Calculated properties

a-SiO2 surface at a coverage of 4.1 OH/nm², band of the Si-O stretch of OH bonded to Hf and Si (one mode per cell) at the reacting site before the step O-H* + O-HfBr3* → (O)2HfBr2* + HBr (earlier: HfBr4 binds at O-H and loses Br as HBr), computational cell 1.5 nm² in area
functional: GGA-PBEsol
remark: not checked against measurements; one small patch, and a learned potential made the glass; rough, from few k-points
sum of the two in-plane components of the infrared intensity per cell: 150 km/mol